| formula | case | theory | center-to-ligand Sr-Cl separation [Å] | Cl–Sr–Cl angle [degrees] |
|---|---|---|---|---|
| gaseous SrCl2⁻ | doublet, anion of: strontium dichloride | ωB97X-D3(BJ) | 2.675 | 120 |